Computed values

Compound; Space group; Functional; Result
MnSr2TeO6; No. 14; r²SCAN+U; "44 component of the elastic stiffness tensor in Voigt notation 73.3 GPa; 55 component of the elastic stiffness tensor in Voigt notation 73.0 GPa; 66 component of the elastic stiffness tensor in Voigt notation 51.0 GPa; 15 component of the elastic stiffness tensor in Voigt notation -3.5 GPa; 25 component of the elastic stiffness tensor in Voigt notation 1.9 GPa; 35 component of the elastic stiffness tensor in Voigt notation -0.8 GPa"
WPd4Au; Pmmm; r2SCAN; bulk modulus B0 207 GPa